Computed values

1. nitrogen substituting for oxygen near the interface of amorphous Al2O3 on amorphous In3GaZn2O8, site in the amorphous In3GaZn2O8 film, 0.1 Å off interface 1, bonds to 1 aluminum, 1 gallium and 1 indium: HSE06 hybrid DFT (remark: one site in one model; one charge is only metastable; the glass itself may hold the carrier; includes a wider rearrangement of the stack; not converged with the cell's size; its depth differs with its charge; this method missed its lab check; includes rebonding) vertical transition level relative to the a-In3GaZn2O8 valence band maximum, q = +1 → +2 0.15 eV, reorganization energy in the final charge state, q = +1 → +2 2.36 eV, mass-weighted displacement ΔQ between charge states +2 and +1 27.8 amu^½ Å
2. near-interfacial Ga_i defect in an a-HfO2/a-In3GaZn2O8 stack, 0.0 Å into the amorphous In3GaZn2O8 from interface 2, bonded to 4 O at charge +3, bonded to 1 Ga + 3 O at charge +1: HSE06 hybrid DFT (remark: one site in one model; a metastable level; the glass itself may hold the carrier; includes a wider rearrangement of the stack; not converged with the cell's size; this method missed its lab check; includes rebonding) vertical transition level relative to the a-In3GaZn2O8 valence band maximum, q = +2 → +1 3.13 eV, reorganization energy in the final charge state, q = +2 → +1 0.96 eV, vertical transition level relative to the a-In3GaZn2O8 valence band maximum, q = +1 → +2 0.99 eV, reorganization energy in the final charge state, q = +1 → +2 1.18 eV, mass-weighted displacement ΔQ between charge states +2 and +1 17.8 amu^½ Å